According to r²SCAN, Pr3Cu4Sn4 (space group Immm) (remark: 4f moments left out) has a net magnetic moment μ of 0.00 μB/atom.
According to r²SCAN+rVV10, 2H-CoO2H has a ΔHf of -1.28 eV atom⁻¹.